With r2SCAN, we obtain for C substitution for Si at the Si-terminated NiSi$_2$(111) ∥ Ti-terminated TiN(111) CSL interface (one solute atom per 0.88 nm², matched at 7:12 surface cells, rotated by 10.9°, TiN strained by -2.8% and -2.8%) (remark: not checked against measurements; an idealized interface, with no sites tried inside the TiN; the conductor would break within itself first) a free-surface segregation energy from its most stable form, off the lattice sites beside an empty Si site, in bulk NiSi2 (negative if bound) (solute on the TiN fracture surface) of -2.74 eV.